Simulation summary

crystal	space group	theory	result
LaFe2C2 (lanthanum iron carbide)	#69	optB88-vdW	density of states within about 0.4 eV of the Fermi level 0.742 states/eV per atom
intermetallic TiIr	#65	GGA-PBEsol	density of states within about 0.4 eV of the Fermi level 0.768 states/eV per atom
In2Ni2BiSb	P-4m2	SOGGA	density of states within about 0.4 eV of the Fermi level 0.431 states/eV per atom; energy of mixing from InNiSb and InNiBi in the F-43m structure 1.276 meV/atom
intermetallic ScZr4	#87	GGA-PBEsol	density of states within about 0.4 eV of the Fermi level 1.394 states/eV per atom; shear modulus (Hill average) 33.95 GPa; Young's modulus (Hill average) 90.17 GPa; elastic constant C11 125.8 GPa; elastic constant C12 60.82 GPa; elastic constant C13 75.44 GPa